Computed values

formula, symmetry, system, theory, remark, result, measured
BaWF6, Fm-3m, +1% uniaxial strain along [001], r²SCAN, -, density 3.794 g/cm³; mean distance to the nearest neighbour 2.043 Å; shortest distance from Ba to its first shell of neighbours 2.585 Å; longest distance from Ba to its first shell of neighbours 2.633 Å; mean transverse strain -0.079 %, -
Cd3Al3Bi3SeS2, Cm, -, r²SCAN, -, density 5.624 g/cm³; mean distance to the nearest neighbour 2.506 Å; lattice constant a 7.591 Å; lattice constant b 13.15 Å; lattice constant c 7.470 Å; β of the conventional cell 109.8 °, -
monoclinic K₃Al₂GaSb₃H₃, Cm, -, r²SCAN, -, density 3.246 g/cm³; mean distance to the nearest neighbour 2.180 Å; lattice constant a 7.527 Å; lattice constant b 13.04 Å; lattice constant c 6.830 Å; β of the conventional cell 111.6 °, -
trigonal SrSnSeO₆, P312, -, r²SCAN, -, density 5.137 g/cm³; mean distance to the nearest neighbour 1.921 Å; lattice constant a 5.155 Å; lattice constant c 5.355 Å; mean distance from the Se site to its 6 nearest neighbours 1.813 Å, -
tetragonal Sn₂SeS, I4₁/amd, -, PBEsol, -, density 5.781 g/cm³; mean distance to the nearest neighbour 2.868 Å; lattice constant a 5.854 Å; lattice constant c 11.69 Å; mean distance from the Sn site to its 10 nearest neighbours 3.389 Å, -
tetragonal K₃Au₂I, P4/mmm, -, r²SCAN, -, density 5.254 g/cm³; mean distance to the nearest neighbour 3.493 Å; lattice constant a 4.096 Å; lattice constant c 12.02 Å; mean distance from the K site to its 14 nearest neighbours 3.756 Å, -
trigonal AlPGeS, P3m1, -, HSE06+D3, -, density 3.035 g/cm³; mean distance to the nearest neighbour 2.318 Å; lattice constant a 3.599 Å; lattice constant c 7.931 Å; mean distance from the Ge site to its 4 nearest neighbours 2.367 Å, -
TiWC2, R3m, -, r²SCAN, -, density 10.32 g/cm³; mean distance to the nearest neighbour 2.146 Å; lattice constant a 3.005 Å; lattice constant c 15.79 Å; mean distance from the W site to its 6 nearest neighbours 2.183 Å, -
AgInSn, P63mc, -, r²SCAN, -, density 7.742 g/cm³; mean distance to the nearest neighbour 2.877 Å; lattice constant a 4.563 Å; lattice constant c 8.121 Å; mean distance from the Ag site to its 7 nearest neighbours 2.887 Å, -
orthorhombic Ti₈Pb₃Ge, Imm2, -, r²SCAN, -, density 8.210 g/cm³; mean distance to the nearest neighbour 2.703 Å; lattice constant a 4.726 Å; lattice constant b 11.26 Å; lattice constant c 8.185 Å; mean distance from Ge to its 11 nearest neighbours 2.852 Å, -
trigonal Ca₂Ag₃, P-3m1, -, r²SCAN, -, density 5.128 g/cm³; mean distance to the nearest neighbour 2.936 Å; lattice constant a 4.762 Å; lattice constant c 6.657 Å; mean distance from the Ag site to its first shell of neighbours 3.035 Å, -
tetragonal LaScO₂Te, I4mm, -, PBEsol, -, density 6.114 g/cm³; mean distance to the nearest neighbour 2.415 Å; lattice constant a 3.879 Å; lattice constant c 12.40 Å; mean distance from the Sc site to its 4 nearest neighbours 2.108 Å, -
orthorhombic Mo₂WTiSi₄, Pmm2, -, r²SCAN, -, density 7.527 g/cm³; mean distance to the nearest neighbour 2.534 Å; lattice constant a 3.113 Å; lattice constant b 7.403 Å; lattice constant c 5.130 Å; mean distance from the Mo site to its 12 nearest neighbours 2.793 Å, -
Cs3Ta2BiO9, P-3m1, -, HSE06, -, density 8.619 g/cm³; mean distance to the nearest neighbour 2.215 Å; lattice constant a 5.869 Å; lattice constant c 7.191 Å; mean distance from the Cs site to its 12 nearest neighbours 2.936 Å, -
rhombohedral Fe₂Ni₂Ga, R-3m, -, r²SCAN, -, density 8.520 g/cm³; mean distance to the nearest neighbour 2.452 Å; lattice constant a 3.997 Å; lattice constant c 12.63 Å; mean distance from the Ga site to its 8 nearest neighbours 2.477 Å, -
tetragonal Hg₅SSe₄, I-4, -, r²SCAN, -, density 7.787 g/cm³; mean distance to the nearest neighbour 2.622 Å; lattice constant a 9.692 Å; lattice constant c 6.134 Å; mean distance from the Hg site to its 4 nearest neighbours 2.656 Å, -
monoclinic Al₃N₂As, Cm, -, r²SCAN, -, density 3.652 g/cm³; mean distance to the nearest neighbour 1.990 Å; lattice constant a 17.58 Å; lattice constant b 3.378 Å; lattice constant c 5.948 Å; β of the conventional cell 108.7 °, -
cubic K₂SnTaO₆, Fm-3m, -, r²SCAN, -, density 5.971 g/cm³; mean distance to the nearest neighbour 2.164 Å; lattice constant a 8.078 Å; mean distance from the Sn site to its 6 nearest neighbours 2.058 Å, -
tetragonal Cd₄BeS₅, I-4m2, -, HSE06, -, density 4.488 g/cm³; mean distance to the nearest neighbour 2.436 Å; lattice constant a 3.957 Å; lattice constant c 29.25 Å; mean distance from the Be site to its 4 nearest neighbours 2.228 Å, -
orthorhombic TiNbGe, Pmmn, -, PBEsol, -, density 7.121 g/cm³; mean distance to the nearest neighbour 2.607 Å; lattice constant a 3.521 Å; lattice constant b 3.928 Å; lattice constant c 7.197 Å; mean distance from the Nb site to its 10 nearest neighbours 2.772 Å, -
tetragonal Al₄PAs₂Sb, P-4m2, -, r²SCAN, -, density 3.584 g/cm³; mean distance to the nearest neighbour 2.468 Å; lattice constant a 4.069 Å; lattice constant c 11.49 Å; mean distance from the Al site to its 4 nearest neighbours 2.492 Å, -
monoclinic Ba₂Bi₂O₂S₃, C2/m, -, r²SCAN, -, density 6.061 g/cm³; mean distance to the nearest neighbour 2.440 Å; lattice constant a 13.70 Å; lattice constant b 4.080 Å; lattice constant c 9.839 Å; β of the conventional cell 125.1 °, -
ZrVB4, P6/mmm, 1 + 1 superlattice, r²SCAN, -, density 5.709 g/cm³; mean distance to the nearest neighbour 1.992 Å; lattice constant a 3.076 Å; lattice constant c 6.583 Å; mean distance from Zr to its 12 nearest neighbours 2.527 Å; mean distance from V to its 12 nearest neighbours 2.320 Å, -
MgGeSe3, R-3, -, HSE06, -, density 4.964 g/cm³; mean distance to the nearest neighbour 2.560 Å; lattice constant a 6.543 Å; lattice constant c 18.08 Å; mean distance from the Se site to its 4 nearest neighbours 2.638 Å, -
triclinic Au₄Se₄BrCl₃, P1, -, r2SCAN+D3(BJ), -, density 6.700 g/cm³; mean distance to the nearest neighbour 2.367 Å; lattice constant a 6.029 Å; lattice constant b 7.249 Å; lattice constant c 7.779 Å; mean distance from Cl to its nearest neighbour 2.314 Å, -
triclinic Cu₂HgSnSeSTe₂, P1, -, r²SCAN, -, density 6.381 g/cm³; mean distance to the nearest neighbour 2.449 Å; lattice constant a 5.984 Å; lattice constant b 5.987 Å; lattice constant c 7.218 Å; mean distance from Se to its 4 nearest neighbours 2.546 Å, -
tetragonal LaTaAs, P4/nmm, -, r²SCAN, -, density 9.535 g/cm³; mean distance to the nearest neighbour 2.854 Å; lattice constant a 4.059 Å; lattice constant c 8.347 Å; mean distance from the Ta site to its 8 nearest neighbours 2.803 Å, -
tetragonal Fe₄Sn₃, I4/mmm, -, r²SCAN, -, density 7.789 g/cm³; mean distance to the nearest neighbour 2.636 Å; lattice constant a 3.153 Å; lattice constant c 24.86 Å; mean distance from the Sn site to its 14 nearest neighbours 3.210 Å, -
trigonal BaAlSb₂O₈, P-3m1, -, r²SCAN, -, density 4.496 g/cm³; mean distance to the nearest neighbour 1.945 Å; lattice constant a 5.646 Å; lattice constant c 7.168 Å; mean distance from the Sb site to its 4 nearest neighbours 1.865 Å, -
tetragonal Er₂ScInO, P4/mmm, -, PBEsol, doubtful, density 8.627 g/cm³; lattice constant a 4.701 Å; lattice constant c 4.445 Å; mean distance from the Er site to its 2 nearest neighbours 2.350 Å, -
cubic tellurium (Te), Pm-3m, -, r²SCAN, -, density 6.549 g/cm³; mean distance to the nearest neighbour 3.187 Å; lattice constant a 3.187 Å; shortest distance from Te to another atom 3.187 Å, "Te (hexagonal-rhombohedral, metallic, P3121): density = 6.24 g/cm³"
tetragonal Y₂AlGaO₄S₂, I4mm, -, HSE06, -, density 4.473 g/cm³; mean distance to the nearest neighbour 2.049 Å; lattice constant a 5.206 Å; lattice constant c 11.03 Å; mean distance from Al to its 4 nearest neighbours 1.891 Å; mean distance from Ga to its 4 nearest neighbours 1.981 Å, -